DFT-r2SCAN predicts that wolframite-type ScNbO4 has an average electron effective mass of 1.72 m_0.
DFT-r2SCAN gives orthorhombic La2Ni2Au (No. 65) a cell volume per atom of 21.4 Å^3/atom.